Computed values

| Crystal | Symmetry | Case | Method | Largest spin moment on one atom [μB] | Uniaxial stress, positive in tension [GPa] |
|---|---|---|---|---|---|
| Co₂NiCu₂ | P3m1, No. 156 | +0.75% [0001] uniaxial strain | DFT (PBEsol) | 1.622 | 2.293 |